Computed values

Q: What does r2SCAN+rVV10 give for monoclinic C4H2N5O6Rb (Pc)?
A: The C11 is 27.5 GPa, the C12 is 22.3 GPa, the C13 is 14.1 GPa, the C22 is 34.9 GPa, the C23 is 18.0 GPa and the C33 is 51.9 GPa.

Task: estimate the r2SCAN meta-GGA result for orthorhombic Cu3Sn (Cmcm).
Answer: C44 56.5 GPa, C55 59.7 GPa and C66 35.0 GPa

Q: What does r2SCAN+U give for rhombohedral BiNi2InO6 (R3)?
A: The C11 is 283 GPa, the C12 is 136 GPa, the C13 is 112 GPa, the C33 is 219 GPa, the C44 is 79.4 GPa and the C14 is -0.9 GPa.

Q: What does r2SCAN meta-GGA give for monoclinic ZnAl2Se2S2 (C2)?
A: The C46 is 0.0 GPa.